First-principles data

monoclinic AlYSe₃ [Pm, monoclinic] by r2SCAN+rVV10 => volume 28.0 Å³/atom
triclinic C₁₈H₂₈N₄O₂S₂Si [P1̄, triclinic] by r2SCAN+rVV10 shifted to the HSE06 gap => refractive index at 589 nm (at 33° from c) 1.66, refractive index at 589 nm (at 25° from a) 1.79, refractive index at 589 nm (at 42° from b) 1.89